HSE06//r²SCAN+rVV10 predicts that fluorinated rutile TiO2(110), with 5.2 terminal F and 5.2 bridging F per nm² (remark: this level lies at the slab's back; the surface is metastable, as it has a lower form; a thin slab's edges, which may be those of its other face) has an energy of the top of the valence band relative to the vacuum level of -9.92 eV and an E_CBM (vs. vacuum) of -6.65 eV. dielectric-dependent range-separated hybrid r²SCAN predicts that free-standing monolayer GeS (puckered) (remark: such values missed their lab check) has an EV relative to E_vac of -6.14 eV. HSE06//r²SCAN+rVV10 predicts that fluorinated β-Ga2O3(010), with 2.9 terminal F and 8.7 bridging F per nm² (remark: the surface is metastable, as it has a lower form; a thin slab's edges, which may be those of its other face) has an energy of the top of the valence band relative to the vacuum level of -9.83 eV and an E_CBM (vs. vacuum) of -5.24 eV. rev-vdW-DF2 predicts that free-standing monolayer 2H-WSe2 (remark: such values missed their lab check) has an EV relative to E_vac of -5.31 eV. dielectric-dependent range-separated hybrid r²SCAN predicts that free-standing monolayer 1T-HfSe2 (remark: such values missed their lab check) has an EV relative to E_vac of -6.49 eV. HSE06//r²SCAN+rVV10 predicts that fluorinated monoclinic HfO2(001), with 7.6 bridging F per nm² (remark: one of several forms of this termination; the surface is metastable, as it has a lower form; a thin slab's edges, which may be those of its other face) has an energy of the top of the valence band relative to the vacuum level of -8.86 eV and an E_CBM (vs. vacuum) of -2.90 eV. HSE06//r²SCAN+rVV10 gives bare InAs(110) (remark: a thin slab's edges, which may be those of its other face) an energy of the top of the valence band relative to the vacuum level of -5.23 eV and an E_CBM (vs. vacuum) of -3.98 eV. dielectric-dependent range-separated hybrid r²SCAN gives free-standing monolayer GaS (remark: such values missed their lab check) an EV relative to E_vac of -7.34 eV. r²SCAN+rVV10 gives bare InP(110) (remark: a thin slab's edges, which may be those of its other face) an energy of the top of the valence band relative to the vacuum level of -5.42 eV and an E_CBM (vs. vacuum) of -4.08 eV. HSE06//r²SCAN+rVV10 gives fluorinated α-Al2O3(0001), with 15.3 bridging F per nm² (remark: a thin slab's edges, which may be those of its other face) an energy of the top of the valence band relative to the vacuum level of -10.19 eV and an E_CBM (vs. vacuum) of -1.50 eV. r²SCAN+rVV10 predicts that hydroxylated wurtzite ZnO(10-10), with 3.0 terminal OH, 3.0 bridging OH and 3.0 H2O per nm² (remark: a thin slab's edges, which may be those of its other face) has an energy of the top of the valence band relative to the vacuum level of -5.87 eV and an E_CBM (vs. vacuum) of -4.07 eV. r²SCAN+rVV10 predicts that β-Si3N4(0001) with 6.0 Si-H and 6.0 NH per nm² (remark: a thin slab's edges, which may be those of its other face) has an energy of the top of the valence band relative to the vacuum level of -5.17 eV. r²SCAN+rVV10+SOC predicts that free-standing monolayer SnO (remark: such values missed their lab check) has an EV relative to E_vac of -5.86 eV. HSE06//r²SCAN+rVV10 predicts that bare monoclinic WO3(001) (remark: a thin slab's edges, which may be those of its other face) has an energy of the top of the valence band relative to the vacuum level of -8.99 eV and an E_CBM (vs. vacuum) of -6.78 eV. r²SCAN+rVV10 gives Si(111), with one OH on each top Si atom (remark: an idealized termination; a thin slab's edges, which may be those of its other face) an energy of the top of the valence band relative to the vacuum level of -4.35 eV and an E_CBM (vs. vacuum) of -3.26 eV.